Calculated properties

- CuLi$_2$Br$_3$ (space group P$\bar{3}$m1, trigonal): AM05 (remark: doubtful: it includes the strain energy of another functional's geometry) enthalpy of formation -1.04 eV/atom
- In3GaP2As2 (space group Cm), +1.5% biaxial strain in the (001) plane: PET-OMAD-S (machine-learned potential) average volume per atom 25.8 A^3/atom
- Pt$_2$Mn$_3$Mo$_3$ (space group P$\bar{6}$m2, hexagonal): PBE (remark: doubtful: it includes the strain energy of another functional's geometry) enthalpy of formation -0.03 eV/atom
- TiW$_2$HfO$_8$ (space group Pmmm, orthorhombic), -1.6% (010) biaxial strain: PBE average DOS within approximately ±0.4 eV of the Fermi level 0.574 states/eV per atom, strain energy E$_s$ 10.32 meV/atom, average in-plane stress (σ$_{xx}$ + σ$_{yy}$)/2 (tensile > 0) -9.073 GPa